Calculations on Ni₂Co₂Mn (No. 12) with MEAM (force field) yield a bulk modulus of 183 GPa.
Calculations on KRbF₂ (No. 225) with HSE06 yield a lowest optical phonon at the zone centre (negative if imaginary) of 114.5 cm⁻¹.
Calculations on YCoSn2 (Cmcm) with WC yield a calculated band gap of 0.00 eV.
With HSE06, we obtain for Sc₇ZrSb₄ (No. 121) a volume of 23.1 Å³/atom.